Calculated properties

Q: What does r²SCAN+rVV10 give for a shorted metal-ferroelectric-metal structure of Pca2_1 Hf0.5Zr0.5O2(001) with Re(0001) as top and bottom electrodes (8 cation planes thick, ordered alloy, hcp Re strained to fit the film, abrupt single-domain model, polarization counted from cubic fluorite, at the interface that the polarization points away from) (remark: not checked against measurements; the electrode is strained by up to 5.5%)?
A: The N_contacts/A for Zr(film)–Re(electrode) is 15.1 per nm², the min. contact length (film Zr to electrode Re) is 3.01 Å and the average contact length d_avg from zirconium in the film to rhenium in the electrode is 3.34 Å.